First-principles data

compound  space group  system  functional  remark  result
BiInAu3  P2/m, no. 10  -3% biaxial strain parallel to (001)  SevenNet-l3i5 (machine-learned potential)  -  ΔE vs. the undeformed cell 1.849 meV per atom; average in-plane normal stress (+ tensile, − compressive) -0.128 GPa
t-Te  -  +1% biaxial strain parallel to (0001)  PET-MAD-S 1.6 (machine-learned potential)  -  ΔE vs. the undeformed cell 0.361 meV per atom; average in-plane normal stress (+ tensile, − compressive) 0.152 GPa
ordered In0.5Ga0.5P0.5Sb0.5  Pmm2, no. 25  +2% biaxial strain parallel to (001)  LDA  -  ΔE vs. the undeformed cell 5.733 meV per atom; average in-plane normal stress (+ tensile, − compressive) 1.718 GPa
ordered WS1.5Te0.5  Imm2, no. 44  biaxially strained by +2.4% in the (010) plane, cell otherwise fixed  MACE-MPA-0+D3(BJ) (machine-learned potential)  -  ΔE vs. the undeformed cell 15.95 meV per atom; average in-plane normal stress (+ tensile, − compressive) 5.159 GPa
anatase TiO2  -  -1% biaxial strain parallel to (001)  PBEsol+D3(BJ)  -  ΔE vs. the undeformed cell 2.057 meV per atom; average in-plane normal stress (+ tensile, − compressive) -2.904 GPa
ordered Si0.5Ge2.5N4  Pm, no. 6  +1.6% biaxial strain parallel to (001)  PBEsol  -  ΔE vs. the undeformed cell 6.332 meV per atom; average in-plane normal stress (+ tensile, − compressive) 5.516 GPa
NbLaBa2O6  C2/m, no. 12  +2% biaxial strain parallel to (100)  PET-MAD-S 1.6 (machine-learned potential)  -  ΔE vs. the undeformed cell 9.837 meV per atom; average in-plane normal stress (+ tensile, − compressive) 4.738 GPa
Co4Nb3Ti  P4/mmm, no. 123  biaxially strained by +2% in the (001) plane, cell otherwise fixed  MACE-MPA-0 (machine-learned potential)  doubtful: it relaxed to a cell whose proportions differ from the given one's by over 8%  ΔE vs. the undeformed cell 15.60 meV per atom; average in-plane normal stress (+ tensile, − compressive) 8.502 GPa
ordered W0.75Mo0.25O3  P4mm, no. 99  -0.75% biaxial strain parallel to (001)  PET-MAD-S 1.6 (machine-learned potential)  -  ΔE vs. the undeformed cell 1.844 meV per atom; average in-plane normal stress (+ tensile, − compressive) -2.813 GPa
GeSSe  -  sheet, -1.5% biaxial strain in its plane  LAK  doubtful  ΔE vs. the undeformed cell 5.947 meV per atom
GeSi5C5Sn  R3, no. 146  +2% biaxial strain parallel to (0001)  PBE  -  ΔE vs. the undeformed cell 13.16 meV per atom; average in-plane normal stress (+ tensile, − compressive) 7.936 GPa
ordered Mg0.5Zn0.5O  R-3m, no. 166  under uniaxial strain of -3% in the [0001] direction  AM05  -  ΔE vs. the undeformed cell 7.689 meV per atom; longitudinal stress in uniaxial tension (+) or compression (−) -7.803 GPa
MnNi  P4/mmm, no. 123  under uniaxial strain of +0.75% in the [001] direction  MEAM (force field)  -  ΔE vs. the undeformed cell 0.230 meV per atom; longitudinal stress in uniaxial tension (+) or compression (−) 0.848 GPa
wurtzite GaN  P63mc  +1.5% uniaxial strain along [11-20], other dimensions held  Tersoff (force field)  -  ΔE vs. the undeformed cell 2.712 meV per atom; longitudinal stress in uniaxial tension (+) or compression (−) 5.082 GPa
rock-salt CaS  -  under uniaxial strain of +2% in the [001] direction  PET-OMAD-S (machine-learned potential)  -  ΔE vs. the undeformed cell 3.238 meV per atom; longitudinal stress in uniaxial tension (+) or compression (−) 2.240 GPa
InSc2YN4  I4/mmm, no. 139  +4.5% shear deformation between [110] and [001]  r2SCAN+rVV10  -  ΔE vs. the undeformed cell 10.83 meV per atom; shear stress 6.125 GPa
ordered CuGa0.5Al0.5O2  P-3m1, no. 164  +1% biaxial strain parallel to (0001)  PBE  -  ΔE vs. the undeformed cell 1.941 meV per atom; average in-plane normal stress (+ tensile, − compressive) 2.799 GPa
SiO2  P6222, no. 180  ε = +2% along [11-20], all other strain components zero  non-SCC DFTB (tight binding)  -  ΔE vs. the undeformed cell 3.361 meV per atom; longitudinal stress in uniaxial tension (+) or compression (−) 4.137 GPa
LiIO3  P63, no. 173  biaxially strained by +2% in the (0001) plane, cell otherwise fixed  MACE-MPA-0+D3(BJ) (machine-learned potential)  -  ΔE vs. the undeformed cell 4.157 meV per atom; average in-plane normal stress (+ tensile, − compressive) 2.417 GPa
Ru4Ge3Si  R3  -2% biaxial strain in the (11-20) plane  PBE  -  ΔE vs. the undeformed cell 13.80 meV per atom; average in-plane normal stress (+ tensile, − compressive) -7.618 GPa
ordered Hf0.5Zr0.25Ti0.25S2  P2/m, no. 10  under uniaxial strain of +3% in the [010] direction  PET-OMat-S+D3(BJ) (machine-learned potential)  -  ΔE vs. the undeformed cell 7.204 meV per atom; longitudinal stress in uniaxial tension (+) or compression (−) 3.643 GPa
TiSi2O6  C222  -2% biaxial strain in the (001) plane  PBE  -  ΔE vs. the undeformed cell 4.624 meV per atom; average in-plane normal stress (+ tensile, − compressive) -2.166 GPa
ordered Ba0.5Ca0.5NbO3  P4/mmm, no. 123  under uniaxial strain of +0.75% in the [100] direction  r2SCAN  -  ΔE vs. the undeformed cell 0.609 meV per atom; longitudinal stress in uniaxial tension (+) or compression (−) 2.050 GPa
ordered CdSn2S1.5Se1.5  P2/m, no. 10  +3% biaxial strain parallel to (100)  PBEsol  -  ΔE vs. the undeformed cell 10.94 meV per atom; average in-plane normal stress (+ tensile, − compressive) 2.448 GPa